Q: What does r²SCAN give for ZnHg2MgO4 (Pmmm) (pressure: 16 GPa)?
A: The volume per atom is 11 Å³ per atom.